Calculated properties

With DFT (r2SCAN), we obtain for a neutral vacant As site (VAs) (8-fold site) in Ca₂La₄As₃N₂ (space group I4/mmm) (33-atom supercell, elemental reference states) an E_f of 4.4 eV.
Calculations on a neutral In vacancy (site 4 of 7) in In7AlPAs7 (space group Pmm2) (32-atom cell, from the pure elements) with PET-OMat-S (machine-learned potential) yield an E_f of 3.2 eV.
With r2SCAN+rVV10, we obtain for a neutral vacant S site (VS) in Zr₃N₂S (space group P6₃/mmc) (48-atom supercell, elemental reference states) an E_f of 4.4 eV.
With DFT (PBEsol), we obtain for a neutral vacant Se site (VSe) in Pb₆S₃Se₂Te (space group P-3m1) (36-atom supercell, elemental reference states) an E_f of 2.1 eV.